DFT results

magnesium hafnium nitride Mg$_{4}$HfN$_{4}$ (space group #63)
functional: HSE06
theoretical smallest direct band-gap energy E$_{g}$,dir: 2.92 eV
theoretical energy gap including spin-orbit interaction: 2.87 eV

potassium yttrium telluride KYTe$_{2}$ (space group #166)
functional: r²SCANh
theoretical smallest direct band-gap energy E$_{g}$,dir: 3.12 eV
theoretical energy gap including spin-orbit interaction: 1.87 eV
ρ$_{calc}$: 4.47 g/cm3

Ga$_{4}$As$_{2}$O$_{9}$ (space group #55)
functional: HSE06
theoretical smallest direct band-gap energy E$_{g}$,dir: 4.90 eV

barium gadolinium zinc oxide BaGd$_{2}$ZnO$_{5}$ (space group #62)
functional: HSE06
theoretical smallest direct band-gap energy E$_{g}$,dir: 4.57 eV